Computed values

When NaTaSe₂ (space group P6̄m2) is calculated with HSE06, the theoretical VBM–CBM gap is 0.77 eV. We ran r2SCAN+rVV10 on AgTcCl₆ (space group Pc) and found that its theoretical VBM–CBM gap is 0.00 eV. When Li₂CuGaAs₂ (space group I4̄2d) is calculated with HSE06, the theoretical VBM–CBM gap is 1.01 eV. When TlAc₂CuSe₄ (space group I4̄2d) is calculated with r2SCAN+rVV10, the theoretical VBM–CBM gap is 2.20 eV.